Relaxed structures from a DFT study of interstitial Zn in GaAl7N8 (Cm)

They can include metastable forms and reference structures, such as a clean host or a free molecule. Learned potentials proposed many of the starting structures, and made any amorphous part.

A periodic cell (Al56Ga8N64Zn, charge -3, atomic moments summing to 0.6 μB), relaxed in r2SCAN with forces of up to 0.15 eV/Å left:
129
Lattice="-10.0192 -6.2314 0.0014 10.0192 -6.2314 -0.0014 -0.0004 -6.2314 10.7936" pbc="T T T"
Al -4.977 -6.228 0.02
N -1.96 -6.228 0.008
N 3.086 -6.228 0
Al 5.001 -6.228 0.04
Al 2.43 -7.826 0.826
Al 2.428 -4.63 0.828
Al -2.494 -10.905 0.919
N 0.665 -10.87 0.894
Al 2.553 -10.899 0.893
Al -7.468 -7.786 0.89
N -4.387 -7.758 0.935
Al -2.488 -7.8 0.908
N 0.558 -7.837 0.851
N 5.641 -7.783 0.888
Al 7.524 -7.782 0.918
N -4.386 -4.697 0.933
Al -2.488 -4.657 0.908
N 5.643 -4.675 0.891
N 0.556 -4.619 0.851
N 0.663 -1.585 0.892
N 2.907 -8.011 2.555
Al 4.795 -7.899 2.557
Al 4.796 -4.556 2.555
N 2.907 -4.442 2.555
N -1.764 -10.878 2.654
Al 0.09 -10.877 2.671
N 3.146 -10.937 2.699
Al -9.93 -7.808 2.67
Al -4.97 -7.776 2.714
N -1.893 -7.823 2.689
Al 0.026 -7.804 2.665
N 8.254 -7.809 2.652
N -6.876 -7.748 2.697
Al -4.967 -4.679 2.715
Al 0.024 -4.653 2.664
N -1.893 -4.635 2.688
N 4.486 -6.225 3.078
N 0.563 -6.228 3.422
Al 2.642 -6.223 3.437
N 0.641 -12.459 3.593
Al 2.55 -12.459 3.592
N -4.414 -9.368 3.569
Al -2.493 -9.394 3.577
N 0.627 -9.363 3.579
Al 2.498 -9.401 3.612
Al -7.524 -9.283 3.609
N 5.607 -9.319 3.568
Al 7.527 -9.294 3.575
N -4.325 -6.23 3.554
Al -2.397 -6.229 3.603
N 0.627 -3.091 3.576
Al -2.016 -12.459 3.678
Zn 5.881 -6.235 4.231
Al 0.36 -6.224 5.328
N 2.384 -6.211 5.282
Ga 0.01 -15.551 5.397
N 3.091 -12.457 5.394
N -6.858 -9.359 5.391
Al -4.94 -9.369 5.405
N -1.918 -9.359 5.37
Ga 0.01 -9.362 5.402
N 3.169 -9.323 5.391
Al 5.091 -9.323 5.409
N 8.109 -9.334 5.361
Ga -4.954 -6.234 5.387
N -1.814 -6.229 5.383
Al 0.219 -12.457 5.471
N -1.6 -12.462 5.553
Ga -5.266 -12.5 6.133
Al -2.401 -14.013 6.318
N 0.735 -14.014 6.347
Al 2.6 -14.045 6.308
Al -7.55 -10.907 6.289
Al -2.416 -10.919 6.308
N 0.735 -10.901 6.346
Al 2.602 -10.867 6.31
N 5.664 -10.902 6.304
Al 7.585 -10.915 6.266
N -4.355 -7.803 6.307
Al -2.434 -7.771 6.268
Al 2.496 -7.758 6.289
N 0.581 -7.828 6.358
N 0.569 -4.618 6.362
N -4.22 -10.68 6.46
N 5.842 -8.072 6.509
Al -0.011 -17.125 8.098
Al -5.019 -14.003 8.118
N -1.815 -14.01 8.137
Al 0.058 -14.014 8.1
N 3.162 -14.023 8.102
N -6.938 -10.881 8.108
Al -5.014 -10.93 8.106
N -1.828 -10.911 8.126
Al 0.051 -10.906 8.096
N 3.164 -10.895 8.103
Al 5.067 -10.888 8.094
N 8.111 -10.902 8.101
Al -4.956 -7.804 8.095
N -1.906 -7.783 8.101
Al -0.006 -7.791 8.094
N 3.072 -7.814 8.124
N 0.679 -12.458 8.949
Al -2.493 -15.559 8.976
N 0.604 -15.577 8.998
Al 2.5 -15.578 8.968
Al -7.498 -12.461 8.98
Al -2.479 -12.462 8.993
Al 2.569 -12.458 8.978
N 5.608 -12.464 9.01
Al 7.506 -12.458 8.99
N -4.373 -9.357 8.973
Al -2.486 -9.359 8.975
N 0.595 -9.344 8.996
Al 2.493 -9.347 8.974
N 5.641 -9.341 8.988
N 0.618 -6.226 8.953
N -4.366 -12.461 9.059
N 3.066 -15.593 10.742
N 3.063 -9.328 10.747
Ga -5.005 -15.567 10.775
N -1.908 -15.59 10.785
Al -0.015 -15.595 10.767
Ga -10.01 -12.458 10.787
N -6.885 -12.457 10.787
Ga -0.021 -12.459 10.764
N 8.073 -12.46 10.791
Ga -5.003 -9.354 10.768
N -1.911 -9.329 10.784
Al -0.017 -9.324 10.767

A periodic cell (Al56Ga8N64Zn, charge -3, atomic moments summing to 0.5 μB), relaxed in r2SCAN:
129
Lattice="-10.0192 -6.2314 0.0014 10.0192 -6.2314 -0.0014 -0.0004 -6.2314 10.7936" pbc="T T T"
N -1.89 -9.346 0.004
Ga 4.998 -9.349 0.005
N -1.952 -6.244 0.01
Al 4.993 -6.225 -0.001
N 8.057 -6.21 0.032
N -1.895 -3.117 0.011
N 0.616 -10.931 0.809
Al -2.502 -10.888 0.915
Al 2.502 -10.922 0.887
Al -7.515 -7.794 0.881
Al -2.481 -7.794 0.913
N 0.605 -7.793 0.873
Al 2.489 -7.785 0.897
N 5.654 -7.753 0.896
Al 7.543 -7.788 0.895
N -4.38 -7.75 0.899
N -4.357 -4.712 0.888
Al -2.468 -4.678 0.892
Al 2.502 -4.682 0.887
N 5.626 -4.712 0.904
N 0.616 -4.646 0.909
N 0.615 -1.607 0.903
N 3.246 -10.984 2.632
Al 0.03 -10.928 2.575
N 3.231 -7.729 2.644
N -1.865 -10.885 2.684
Al 0.041 -7.855 2.719
N -6.909 -7.794 2.664
Al -5.013 -7.794 2.664
N -1.869 -7.812 2.692
Al 5.096 -7.755 2.675
N 8.152 -7.788 2.696
Al -4.916 -4.716 2.666
N -1.868 -4.678 2.692
Al 0.041 -4.7 2.691
N 3.107 -4.699 2.672
Al 5.001 -4.681 2.674
Al 0.04 -1.581 2.681
N 0.991 -9.412 3.028
Al 2.758 -9.353 3.436
N -4.48 -9.351 3.474
N -4.321 -6.259 3.53
N 5.702 -6.213 3.542
N 0.661 -3.134 3.537
N 0.625 -12.47 3.552
Al 2.544 -12.47 3.559
Al -2.43 -12.435 3.605
Al -7.434 -9.361 3.604
N 5.64 -9.351 3.562
Al 7.551 -9.351 3.581
Al -2.527 -9.342 3.6
Al -2.438 -6.252 3.603
N 0.615 -6.263 3.58
Al 2.517 -6.249 3.578
Zn 0.744 -10.012 4.834
N 3.147 -12.502 5.322
N 3.168 -9.363 5.337
N 3.119 -6.24 5.34
Al 0.053 -12.515 5.395
N -1.865 -12.448 5.411
N -6.836 -9.367 5.391
Al -4.761 -9.346 5.405
N -2.777 -9.32 5.399
Al 5.065 -9.338 5.376
N 8.078 -9.324 5.38
Al 0.009 -6.31 5.405
Ga -4.966 -6.214 5.358
N -1.935 -6.17 5.407
Ga 5.031 -6.241 5.373
Ga 0.027 -3.148 5.375
Ga -0.776 -9.037 5.932
N 0.647 -14.053 6.286
Al -2.47 -13.999 6.298
Al 2.567 -14.042 6.269
Al 2.691 -10.978 6.316
Al -7.479 -10.922 6.269
Al 7.532 -10.871 6.301
N 5.637 -10.846 6.317
Al 2.586 -7.783 6.291
N 5.662 -7.832 6.308
N 0.625 -4.708 6.284
N 0.924 -11.259 6.392
N -4.47 -10.975 6.389
Al -2.554 -10.899 6.352
N -4.513 -7.708 6.406
Al -2.628 -7.692 6.393
N 0.843 -7.513 6.461
Al -0.067 -10.743 7.905
Al -0.073 -7.863 8.015
Al -4.966 -14.028 8.097
N -1.878 -14.009 8.091
Al 0.036 -13.985 8.069
N 3.068 -14.012 8.109
Al 4.962 -13.988 8.145
N -6.946 -10.919 8.102
Al -5.046 -10.931 8.124
N 3.194 -10.885 8.12
Al 5.056 -10.884 8.113
N 8.127 -10.894 8.099
N 3.19 -7.817 8.099
Al 0.024 -4.705 8.067
N -1.986 -10.929 8.165
N -2.02 -7.719 8.225
Al -7.54 -12.508 8.95
N 0.587 -12.399 8.911
N 0.59 -6.269 8.939
Al -2.444 -15.563 8.993
N 0.58 -15.576 8.967
Al 2.477 -15.584 8.978
N -4.417 -12.483 9.01
Al -2.516 -12.474 9.013
Al 2.47 -12.425 8.958
N 5.584 -12.429 9.026
Al 7.476 -12.414 9.045
N -4.44 -9.347 8.965
Al -2.534 -9.336 9.007
N 0.628 -9.341 9.017
Al 2.506 -9.344 8.969
N 5.69 -9.338 8.963
Ga 0.001 -12.453 10.736
Ga -0.016 -6.27 10.733
Al 0.022 -15.578 10.772
N 3.045 -15.582 10.789
N -6.916 -12.477 10.764
Al -5.012 -12.472 10.78
N 3.09 -12.464 10.771
Al 0.013 -9.362 10.768
N 3.068 -9.354 10.781
Ga 5.017 -9.344 10.782

A periodic cell (Al28Ga4N32Zn, charge -1, atomic moments summing to 0.6 μB), relaxed in r2SCAN with forces of up to 0.15 eV/Å left:
65
Lattice="-5.0094 -6.2314 -5.3961 5.0094 -6.2314 5.3961 -5.0098 -6.2314 5.3975" pbc="T T T"
Al -5.064 -7.764 -2.655
Al -2.287 -3.087 -1.913
N -4.385 -9.317 -1.839
Al -2.495 -9.331 -1.799
N -4.43 -6.192 -1.79
Al -2.509 -6.198 -1.79
Al -5.031 -12.457 -0.001
N -1.999 -12.456 0
N -6.951 -12.435 0.004
Ga -5.026 -9.363 -0.01
N -6.97 -9.319 0.013
N -1.896 -9.343 0
Al -4.988 -6.286 0.036
N -1.859 -6.285 -0.047
N -1.871 -3.126 -0.015
Al -7.537 -10.876 0.895
N -4.4 -10.928 0.886
Al -2.523 -10.892 0.885
N 0.595 -10.886 0.852
N -4.382 -7.825 0.892
Al -2.495 -7.779 0.887
N 0.627 -7.805 0.895
Al -2.247 -4.756 0.972
N 0.535 -4.683 0.958
N 0.439 -1.469 0.974
N -4.04 -5.093 1.067
Al -0.006 -10.894 2.61
N -6.967 -13.974 2.703
Al -5.016 -14.005 2.721
N -1.928 -14.01 2.733
N -6.862 -10.946 2.655
Al -4.993 -10.928 2.656
N -1.906 -10.862 2.693
N -1.894 -7.779 2.695
Al 0.024 -7.802 2.685
Al -4.984 -7.734 2.659
Al 0.039 -4.674 2.752
N -1.823 -4.646 2.79
N 0.866 -9.364 3.201
N -4.506 -9.336 3.506
N -4.402 -6.197 3.549
N -4.404 -15.558 3.62
Al -2.521 -15.566 3.612
N -4.356 -12.439 3.555
Al -2.482 -12.431 3.599
Al -2.586 -9.309 3.56
N 0.577 -6.259 3.608
Al -2.514 -6.206 3.59
Al 2.468 -6.248 3.612
Zn 0.855 -10.093 4.946
Ga 4.928 -6.186 5.329
Al -5.002 -15.566 5.39
Ga -4.967 -12.482 5.364
N -1.896 -12.417 5.412
Al -4.822 -9.309 5.397
N -2.591 -9.211 5.404
Ga -0.71 -9.16 6.105
Al -2.506 -13.99 6.301
Al -2.567 -10.886 6.34
Al 2.499 -7.797 6.305
Al -2.728 -7.622 6.352
N 0.626 -7.622 6.375
Al -0.022 -10.83 7.99
N -1.846 -13.945 8.058
N -1.978 -10.932 8.15

A periodic cell (Al56Ga8N64Zn, charge -1, atomic moments summing to 0.6 μB), relaxed in r2SCAN with forces of up to 0.15 eV/Å left:
129
Lattice="-10.0192 -6.2314 0.0014 10.0192 -6.2314 -0.0014 -0.0004 -6.2314 10.7936" pbc="T T T"
Ga -5.001 -9.34 0.006
N -1.891 -9.345 0.014
N 3.052 -9.345 0
Ga 5.005 -9.343 0.005
N -1.958 -6.239 0.016
Al 5.007 -6.222 0.009
N 8.069 -6.219 0.019
N -1.894 -3.108 0.003
Al 0.016 -3.125 0.001
N 3.071 -3.116 0.005
Al -2.502 -10.892 0.917
N 0.625 -10.908 0.851
Al 2.516 -10.919 0.887
Al -7.512 -7.791 0.897
N -4.379 -7.75 0.921
Al -2.484 -7.792 0.92
N 0.618 -7.8 0.89
Al 2.506 -7.774 0.893
N 5.648 -7.751 0.912
Al 7.536 -7.787 0.906
N -4.367 -4.703 0.9
Al -2.48 -4.669 0.898
Al 2.506 -4.676 0.903
N 5.629 -4.706 0.924
N 0.617 -4.643 0.925
N 0.616 -1.596 0.922
Al 0.012 -10.921 2.603
N 3.201 -10.955 2.652
N -1.881 -10.878 2.709
Al -9.997 -7.801 2.699
N -6.91 -7.79 2.68
Al -5.018 -7.788 2.682
N -1.861 -7.804 2.71
Al 0.042 -7.811 2.684
Al 5.067 -7.756 2.688
N 8.136 -7.781 2.708
N 3.189 -7.734 2.663
Al -4.945 -4.698 2.676
N -1.883 -4.664 2.701
Al 0.022 -4.677 2.695
N 3.105 -4.688 2.694
Al 4.997 -4.677 2.693
N 0.86 -9.382 3.203
N -4.465 -9.346 3.535
Al 2.692 -9.338 3.461
N -4.333 -6.248 3.537
N 0.611 -12.459 3.586
Al 2.532 -12.468 3.569
Al -2.457 -12.44 3.616
Al -7.462 -9.351 3.61
Al -2.558 -9.325 3.582
N 5.609 -9.345 3.583
Al 7.521 -9.341 3.59
Al -2.45 -6.239 3.596
N 0.593 -6.242 3.592
Al 2.499 -6.234 3.588
N 5.668 -6.212 3.566
N 0.644 -3.123 3.553
Zn 0.817 -10.146 4.933
N 3.137 -12.513 5.329
Al 0.037 -12.569 5.427
N -1.879 -12.445 5.422
N -6.858 -9.362 5.397
N 3.106 -9.377 5.368
Al -4.864 -9.328 5.409
Al 5.029 -9.335 5.391
N 8.061 -9.332 5.388
N -2.52 -9.218 5.42
N 3.053 -6.251 5.38
Ga -4.988 -6.209 5.353
N -1.925 -6.198 5.415
Al 0.001 -6.212 5.399
Ga 4.991 -6.239 5.392
Ga 0.003 -3.15 5.383
Ga -0.674 -9.166 6.132
N 0.633 -14.088 6.313
Al -2.494 -14.005 6.312
Al 2.544 -14.039 6.288
Al -7.487 -10.902 6.291
Al -2.558 -10.904 6.342
N 5.62 -10.853 6.324
Al 7.518 -10.872 6.308
Al 2.475 -7.803 6.291
N 5.632 -7.823 6.316
N 0.625 -4.7 6.313
Al 2.709 -11.019 6.367
N -4.448 -10.921 6.351
N -4.535 -7.729 6.395
Al -2.699 -7.641 6.375
N 0.628 -7.615 6.374
N 0.944 -11.363 6.47
Al -0.023 -10.837 8.001
N -1.886 -14.013 8.099
Al 0.025 -14.002 8.094
N 3.066 -14.01 8.119
N -6.926 -10.905 8.106
Al -5.028 -10.912 8.116
N -1.968 -10.937 8.15
Al 5.065 -10.89 8.134
N 8.121 -10.897 8.102
Al -0.01 -7.799 8.124
N 3.12 -7.805 8.082
Al 5.012 -7.793 8.094
N -1.954 -7.744 8.131
Al 0.013 -4.681 8.09
Al 4.949 -13.992 8.152
N 3.202 -10.892 8.157
Al -2.46 -15.562 9.003
N 0.583 -15.579 8.99
Al 2.479 -15.579 8.99
Al -7.507 -12.477 8.981
N -4.431 -12.477 9.002
Al -2.525 -12.481 9.015
N 0.594 -12.429 8.959
Al 2.48 -12.435 8.989
N 5.61 -12.449 9.025
Al 7.501 -12.434 9.026
N -4.415 -9.336 8.961
Al -2.515 -9.345 8.998
N 0.631 -9.342 9.033
Al 2.515 -9.348 8.996
N 5.669 -9.327 8.97
N 0.619 -6.235 8.961
Al 0.018 -15.575 10.786
N -6.906 -12.475 10.782
Al -5.002 -12.467 10.791
Ga -0.007 -12.452 10.771
N 3.105 -12.456 10.789
Ga -0.002 -6.251 10.771

A periodic cell (Al28Ga4N32Zn, charge -1, net moment 1 μB), relaxed in HSE06 with forces of up to 0.13 eV/Å left:
65
Lattice="-5.0094 -6.2314 -5.3961 5.0094 -6.2314 5.3961 -5.0098 -6.2314 5.3975" pbc="T T T"
Al -5.068 -7.763 -2.653
Al -2.285 -3.089 -1.92
N -4.385 -9.316 -1.838
Al -2.492 -9.329 -1.805
N -4.428 -6.192 -1.789
Al -2.505 -6.202 -1.793
N -1.854 -6.288 -0.05
Al -5.035 -12.454 0
N -2.005 -12.457 0
N -6.956 -12.431 0.003
Ga -5.029 -9.365 -0.012
N -6.97 -9.319 0.014
N -1.896 -9.342 -0.005
Al -4.988 -6.29 0.038
N -1.886 -3.131 -0.017
Al -7.539 -10.874 0.897
N -4.402 -10.926 0.882
Al -2.524 -10.89 0.882
N 0.591 -10.891 0.851
N -4.384 -7.83 0.887
Al -2.494 -7.78 0.886
N 0.625 -7.805 0.901
Al -2.25 -4.765 0.975
N 0.537 -4.677 0.957
N 0.429 -1.471 0.974
N -4.037 -5.106 1.068
Al -0.006 -10.894 2.609
N -6.96 -13.976 2.693
Al -5.006 -13.994 2.734
N -1.932 -14.011 2.732
N -6.855 -10.95 2.654
Al -4.985 -10.925 2.656
N -1.908 -10.862 2.69
N -1.896 -7.779 2.693
Al 0.024 -7.811 2.693
Al -4.979 -7.734 2.658
Al 0.041 -4.675 2.752
N -1.822 -4.646 2.791
N 0.872 -9.372 3.2
N -4.497 -9.334 3.514
N -4.405 -15.557 3.62
Al -2.522 -15.568 3.613
N -4.351 -12.429 3.566
Al -2.476 -12.429 3.6
Al -2.578 -9.307 3.565
N 0.577 -6.262 3.608
N -4.405 -6.199 3.553
Al -2.516 -6.207 3.588
Al 2.468 -6.244 3.608
Zn 0.863 -10.102 4.946
Ga 4.922 -6.187 5.327
Al -5.001 -15.566 5.392
Ga -4.964 -12.48 5.372
N -1.897 -12.421 5.413
Al -4.839 -9.309 5.398
N -2.572 -9.202 5.414
Ga -0.706 -9.139 6.093
Al -2.507 -13.992 6.304
Al -2.569 -10.889 6.337
Al 2.492 -7.798 6.304
Al -2.744 -7.61 6.351
N 0.617 -7.617 6.381
Al -0.019 -10.83 7.984
N -1.842 -13.944 8.06
N -1.978 -10.93 8.142

A periodic cell (Al28Ga4N32Zn, charge -4), relaxed in HSE06 with forces of up to 0.13 eV/Å left:
65
Lattice="-5.0094 -6.2314 -5.3961 5.0094 -6.2314 5.3961 -5.0098 -6.2314 5.3975" pbc="T T T"
Al -4.973 -7.764 -2.632
Al -2.2 -3.1 -1.895
N -4.387 -9.351 -1.815
Al -2.508 -9.329 -1.786
N -4.432 -6.164 -1.767
Al -2.517 -6.175 -1.749
N -7.071 -12.3 -0.01
Ga -5.055 -9.392 0.003
N -1.93 -9.359 0.015
N -6.998 -9.287 0.04
Al -0.025 -9.324 0.003
Al -5.026 -6.255 0.035
N -1.871 -6.269 -0.015
N -1.78 -3.124 -0.005
N -4.44 -10.971 0.844
N -4.409 -7.813 0.848
Al -2.562 -10.953 0.862
N 0.554 -10.863 0.866
Al -7.585 -10.823 0.942
Al -2.52 -7.773 0.875
N 0.57 -7.829 0.967
Al -2.237 -4.727 0.976
N 0.5 -4.739 1.013
N 0.492 -1.456 0.987
N -4.031 -13.671 1.141
N -4.027 -5.083 1.056
Al -5.077 -14.085 2.572
Al -4.974 -10.981 2.631
Al -0.024 -10.884 2.628
Al -4.976 -7.722 2.629
N -6.831 -10.976 2.666
N -1.935 -10.897 2.666
N -1.961 -7.769 2.671
N -7.046 -13.951 2.819
N -1.812 -14.028 2.802
Al 0.03 -4.712 2.787
N -1.833 -4.626 2.799
Al -0.024 -7.884 2.878
N 1.011 -9.422 3.122
N -4.548 -9.342 3.433
N -4.415 -6.175 3.498
N -4.419 -15.557 3.623
Al -2.527 -15.549 3.627
N -4.385 -12.476 3.592
Al -2.515 -12.472 3.586
Al -2.593 -9.33 3.555
N 0.603 -6.27 3.634
Al -2.545 -6.181 3.588
Al 2.487 -6.229 3.611
Zn 0.809 -10.091 4.933
N 3.124 -6.2 5.349
Ga -4.98 -12.514 5.397
N -1.935 -12.443 5.421
Al -4.749 -9.342 5.398
N -2.821 -9.344 5.356
Al -0.098 -6.449 5.419
Ga -0.787 -8.88 5.714
Al -2.565 -13.99 6.344
Al -2.567 -10.878 6.319
Al 2.698 -7.762 6.336
Al -2.6 -7.655 6.344
Al -0.044 -10.744 7.9
N -1.831 -13.924 8.063
N -1.97 -10.903 8.12
Ga 0.01 -12.408 10.706

A periodic cell (Al28Ga4N32Zn, charge -3, net moment 1 μB), relaxed in HSE06:
65
Lattice="-5.0094 -6.2314 -5.3961 5.0094 -6.2314 5.3961 -5.0098 -6.2314 5.3975" pbc="T T T"
Al -5.013 -7.761 -2.639
Al -2.195 -3.1 -1.921
N -4.396 -9.339 -1.82
Al -2.51 -9.328 -1.785
N -4.437 -6.17 -1.779
Al -2.523 -6.177 -1.752
N -6.995 -12.388 0.007
Ga -5.039 -9.366 0.004
N -6.98 -9.311 0.037
N -1.911 -9.35 0.014
Al -0.003 -9.334 0
N -1.878 -6.268 -0.013
Al -5.008 -6.232 0.031
N -1.809 -3.118 -0.016
N 0.578 -10.889 0.844
Al -7.558 -10.862 0.929
N -4.414 -10.948 0.853
Al -2.535 -10.923 0.871
N -4.392 -7.792 0.858
Al -2.503 -7.778 0.887
N 0.593 -7.815 0.926
Al -2.258 -4.72 0.969
N 0.492 -4.734 1.006
N 0.466 -1.455 0.985
Al -5.061 -14.063 2.647
Al -4.966 -10.964 2.64
Al -0.008 -10.892 2.607
Al -4.969 -7.716 2.635
N -6.824 -10.982 2.661
N -1.92 -10.889 2.674
N -1.921 -7.783 2.689
N -1.861 -14.024 2.78
N -7.028 -13.95 2.8
Al 0.012 -7.866 2.769
Al 0.024 -4.707 2.782
N -1.839 -4.64 2.799
N 1.009 -9.404 3.069
N -4.531 -9.337 3.446
N -4.401 -6.172 3.502
N -4.409 -15.556 3.634
Al -2.526 -15.561 3.628
N -4.37 -12.465 3.58
Al -2.497 -12.456 3.602
Al -2.567 -9.332 3.58
N 0.582 -6.29 3.632
Al -2.526 -6.199 3.595
Al 2.474 -6.249 3.623
Zn 0.821 -9.998 4.875
Ga -4.987 -12.5 5.381
N -1.921 -12.434 5.426
Al -4.765 -9.335 5.4
N -2.81 -9.322 5.388
Al -0.041 -6.34 5.421
N 3.079 -6.213 5.376
Ga -0.792 -9.032 5.903
Al -2.539 -13.997 6.329
Al 2.62 -7.777 6.33
N 0.952 -11.24 6.413
Al -2.59 -10.894 6.354
Al -2.66 -7.671 6.366
N 0.844 -7.524 6.478
Al -0.067 -10.734 7.908
N -1.824 -13.924 8.059
N -2.004 -10.927 8.161
Ga -0.027 -12.42 10.697

A periodic cell (Al28Ga4N32Zn, charge -1, net moment 1 μB), relaxed in DD-RSH-CAM with forces of up to 0.11 eV/Å left:
65
Lattice="-5.0094 -6.2314 -5.3961 5.0094 -6.2314 5.3961 -5.0098 -6.2314 5.3975" pbc="T T T"
Al -5.068 -7.761 -2.651
Al -2.285 -3.087 -1.93
N -4.385 -9.316 -1.84
Al -2.493 -9.331 -1.808
N -4.424 -6.187 -1.786
Al -2.5 -6.206 -1.796
N -1.856 -6.289 -0.051
Al -5.033 -12.453 0.001
N -2.007 -12.457 -0.002
N -6.958 -12.433 0.005
Ga -5.026 -9.364 -0.011
N -6.971 -9.32 0.015
N -1.897 -9.342 -0.007
Al -4.985 -6.289 0.044
N -1.898 -3.136 -0.02
Al -7.54 -10.875 0.897
N -4.402 -10.927 0.884
Al -2.525 -10.89 0.882
N 0.59 -10.89 0.851
N -4.383 -7.829 0.889
Al -2.495 -7.781 0.886
N 0.625 -7.805 0.9
Al -2.256 -4.773 0.98
N 0.537 -4.675 0.959
N 0.424 -1.473 0.977
N -4.036 -5.111 1.073
Al -0.004 -10.888 2.608
N -6.958 -13.979 2.687
Al -5.001 -13.992 2.737
N -1.932 -14.01 2.733
N -6.852 -10.95 2.654
Al -4.984 -10.924 2.657
N -1.908 -10.863 2.689
N -1.895 -7.78 2.692
Al 0.027 -7.814 2.692
Al -4.977 -7.735 2.659
Al 0.039 -4.674 2.752
N -1.822 -4.648 2.792
N 0.881 -9.371 3.186
N -4.496 -9.334 3.516
N -4.402 -15.557 3.621
Al -2.52 -15.568 3.614
N -4.35 -12.428 3.567
Al -2.476 -12.429 3.6
Al -2.577 -9.307 3.57
N 0.577 -6.261 3.609
N -4.404 -6.204 3.556
Al -2.516 -6.209 3.588
Al 2.469 -6.243 3.607
Zn 0.875 -10.095 4.948
Ga 4.921 -6.187 5.33
Al -4.999 -15.567 5.392
Ga -4.965 -12.479 5.374
N -1.898 -12.424 5.413
Al -4.841 -9.311 5.401
N -2.578 -9.201 5.42
Ga -0.713 -9.124 6.078
Al -2.509 -13.994 6.303
Al -2.572 -10.891 6.337
Al 2.49 -7.796 6.304
Al -2.755 -7.609 6.35
N 0.615 -7.614 6.386
Al -0.014 -10.833 7.985
N -1.839 -13.944 8.058
N -1.977 -10.931 8.14

A periodic cell (Al28Ga4N32Zn, charge -3, net moment 1 μB), relaxed in DD-RSH-CAM with forces of up to 0.14 eV/Å left:
65
Lattice="-5.0094 -6.2314 -5.3961 5.0094 -6.2314 5.3961 -5.0098 -6.2314 5.3975" pbc="T T T"
Al -5.015 -7.757 -2.638
Al -2.195 -3.098 -1.931
N -4.396 -9.338 -1.823
Al -2.511 -9.329 -1.789
N -4.434 -6.164 -1.776
Al -2.518 -6.181 -1.755
N -6.999 -12.384 0.008
Ga -5.036 -9.367 0.004
N -1.911 -9.35 0.01
N -6.98 -9.311 0.038
Al -0.002 -9.335 0
N -1.878 -6.27 -0.014
Al -5.005 -6.233 0.035
N -1.822 -3.124 -0.019
N 0.576 -10.887 0.846
Al -7.559 -10.86 0.928
N -4.413 -10.948 0.856
Al -2.535 -10.922 0.871
N -4.392 -7.792 0.86
Al -2.504 -7.779 0.884
N 0.593 -7.816 0.925
Al -2.261 -4.729 0.975
N 0.493 -4.732 1.007
N 0.463 -1.457 0.989
Al -5.055 -14.062 2.65
Al -4.965 -10.963 2.64
Al -0.006 -10.886 2.608
Al -4.968 -7.718 2.636
N -6.822 -10.982 2.661
N -1.92 -10.89 2.671
N -1.922 -7.782 2.685
N -7.027 -13.951 2.797
N -1.863 -14.023 2.779
Al 0.014 -7.868 2.77
Al 0.023 -4.706 2.781
N -1.839 -4.642 2.8
N 1.014 -9.403 3.065
N -4.529 -9.337 3.448
N -4.401 -6.179 3.508
N -4.406 -15.556 3.635
Al -2.524 -15.562 3.63
N -4.369 -12.462 3.58
Al -2.497 -12.455 3.602
Al -2.565 -9.33 3.582
N 0.583 -6.288 3.631
Al -2.527 -6.201 3.596
Al 2.474 -6.248 3.621
Zn 0.84 -9.99 4.884
Ga -4.986 -12.499 5.383
N -1.922 -12.437 5.425
Al -4.764 -9.336 5.401
N -2.813 -9.321 5.391
Al -0.04 -6.337 5.421
N 3.074 -6.214 5.375
Ga -0.799 -9.027 5.888
Al -2.54 -13.999 6.329
Al 2.613 -7.775 6.329
N 0.954 -11.249 6.42
Al -2.593 -10.895 6.354
Al -2.67 -7.666 6.365
N 0.837 -7.527 6.476
Al -0.063 -10.737 7.909
N -1.822 -13.923 8.057
N -2.004 -10.928 8.159
Ga -0.03 -12.419 10.702

A periodic cell (Al28Ga4N32Zn, charge -4), relaxed in DD-RSH-CAM with forces of up to 0.16 eV/Å left:
65
Lattice="-5.0094 -6.2314 -5.3961 5.0094 -6.2314 5.3961 -5.0098 -6.2314 5.3975" pbc="T T T"
Al -4.975 -7.76 -2.631
Al -2.2 -3.098 -1.905
N -4.388 -9.349 -1.817
Al -2.509 -9.328 -1.789
N -4.429 -6.158 -1.763
Al -2.513 -6.178 -1.75
N -7.076 -12.297 -0.008
Ga -5.051 -9.391 0.004
N -1.93 -9.358 0.011
N -6.997 -9.288 0.041
Al -0.024 -9.325 0.003
Al -5.023 -6.253 0.041
N -1.871 -6.269 -0.015
N -1.792 -3.131 -0.008
N -4.438 -10.97 0.847
Al -2.561 -10.952 0.861
N 0.552 -10.861 0.868
Al -7.588 -10.822 0.941
N -4.41 -7.811 0.851
Al -2.521 -7.773 0.874
N 0.572 -7.829 0.961
Al -2.239 -4.736 0.983
N 0.501 -4.736 1.014
N 0.491 -1.458 0.991
N -4.037 -13.678 1.137
N -4.025 -5.088 1.063
Al -5.073 -14.085 2.573
Al -4.975 -10.978 2.631
Al -0.021 -10.877 2.628
Al -4.976 -7.723 2.63
N -6.83 -10.976 2.666
N -1.935 -10.898 2.664
N -1.962 -7.769 2.668
N -7.046 -13.951 2.82
N -1.813 -14.027 2.801
Al 0.03 -4.71 2.785
N -1.832 -4.629 2.802
Al -0.021 -7.884 2.872
N 1.015 -9.419 3.115
N -4.548 -9.342 3.434
N -4.414 -6.183 3.504
N -4.416 -15.558 3.623
Al -2.524 -15.551 3.629
N -4.383 -12.471 3.589
Al -2.514 -12.471 3.586
Al -2.594 -9.33 3.555
N 0.604 -6.269 3.632
Al -2.546 -6.183 3.59
Al 2.488 -6.228 3.61
Zn 0.825 -10.082 4.94
N 3.119 -6.201 5.348
Ga -4.98 -12.511 5.396
N -1.936 -12.446 5.421
Al -4.748 -9.342 5.4
N -2.825 -9.343 5.356
Al -0.096 -6.445 5.419
Ga -0.797 -8.886 5.706
Al -2.564 -13.992 6.342
Al -2.57 -10.878 6.319
Al 2.691 -7.761 6.335
Al -2.607 -7.652 6.346
Al -0.04 -10.75 7.905
N -1.829 -13.924 8.06
N -1.97 -10.904 8.12
Ga 0.008 -12.408 10.711
